crystal  space group  case  method  remark  result  experiment
sulvanite-type Cu3NbS4  -  -  DFT-r2SCAN  -  formation energy -0.72 eV per atom  -
YCu2ScS4 (yttrium copper scandium sulfide)  P2/m  (100) face  DFT-r2SCAN  -  surface energy 0.37 J/m²  -
LaTiSbO6  P2/m  -  DFT-r2SCAN  -  formation energy -2.84 eV per atom  -
Ba3Nb2O7 (barium niobium oxide)  I4/mmm  -  DFT-r2SCAN  -  volume 15.1 Å³ per atom  -
ScHfO3F(100) surface  P21/c  -  r2SCAN+rVV10  -  ionization energy 7.13 eV  -
Zr-Ni-Sn compound Zr4Ni5Sn4  P-43m  -  DFT-r2SCAN  the magnetic order is undecided  magnetic moment 0.02 μB per atom  -
Ba2Al2SnGeN6  P21  -  DFT-HSE06  -  calculated least direct gap 2.79 eV; calculated band gap with spin-orbit coupling 2.61 eV; density 5.74 g/cm³; energy above competing phases 98 meV/atom  -
W3MoN6 (tungsten molybdenum nitride)  P21  -  DFT-r2SCAN  -  largest atomic moment 0.86 μB; magnetisation 0.00 T; size of the spin polarisation at Fermi level 0.00 %; lead of parallel spins over the best other order -27 meV per magnetic atom  -
Li3Ba4CuP4  P63/mmc  -  r2SCAN+rVV10  -  volume 24.7 Å³ per atom  -
Tl2GaAlTe4 (thallium gallium aluminum telluride)  I-42m  (100) face  r2SCAN+rVV10  -  surface energy 0.31 J/m²  -
ScSbO4  I41md  -  DFT-r2SCAN  -  calculated band gap 2.00 eV  -
Hf4Zr3SbO16  P1  (212) surface  DFT-r2SCAN  -  surface energy 1.23 J/m²  -
TlGdSe2  Fd-3m  -  DFT-r2SCAN  -  density 7.29 g/cm³; energy above competing phases 35 meV/atom; cohesive energy 4.34 eV/atom  TlGdSe2 (monoclinic): density = 7.13 g/cm³ (X-ray)
Th2CBi2  R-3m  -  r2SCAN+rVV10  -  formation energy -0.35 eV per atom  -
Na-Fe-Co-Bi compound NaFe10Co12Bi2  Pmma  -  DFT-r2SCAN  -  formation energy -0.16 eV per atom  -
MgHgSn2As4  I-4  -  r2SCAN+rVV10  -  volume 27.7 Å³ per atom  -
LaPO4  P21/c  -  DFT-HSE06  -  magnetic moment 0.00 μB per atom  -
ZnTeO4  P2/c  (010) surface  DFT-r2SCAN  -  surface energy 0.70 J/m²  -
CuAl3O6 (copper aluminum oxide)  Cm  -  DFT-r2SCAN  -  bulk modulus 190 GPa  -
Ni2PtIrO8  Cmmm  (010) surface  DFT-r2SCAN  -  surface energy 0.70 J/m²  -
V3W2Re2Os2Al  I4/mmm  -  DFT-r2SCAN  -  magnetic moment 0.00 μB per atom  -
LuCuI4  Pc  (011) surface  DFT-r2SCAN  -  surface energy 0.09 J/m²  -
BaAgCuGeS4  I-4  -  DFT-r2SCAN  -  electronic permittivity by r2SCAN 6.41  -
stannite-type Cu2CdGeTe4  -  -  HSEsol  -  volume 27.8 Å³ per atom  -
Hf2Si3Se  Cmcm  -  DFT-r2SCAN  -  volume 17.2 Å³ per atom  -
LaHf2N3 (lanthanum hafnium nitride)  P63mc  -  DFT-r2SCAN  -  bulk modulus 213 GPa  -
Sc4Se3SCl4(010) surface  P2/c  -  r2SCAN+D4  -  surface energy 0.10 J/m²  -
YBiIn2S6 (yttrium bismuth indium sulfide)  Pmn21  -  r2SCAN+rVV10  -  magnetic moment 0.00 μB per atom  -
Cd4(BH4)Br7  P3m1  -  r2SCAN+rVV10  -  magnetic moment 0.00 μB per atom  -
Y-Hf-Ag compound YHfAg6  P4mm  -  DFT-r2SCAN  the magnetic order is undecided  magnetic moment 0.00 μB per atom  -
Sr3Ni2GeSi3O15  Cc  -  DFT-r2SCAN  -  formation energy -2.40 eV per atom  -
SrHf2N3 (strontium hafnium nitride)  C2/m  -  DFT-r2SCAN  -  magnetic moment 0.00 μB per atom  -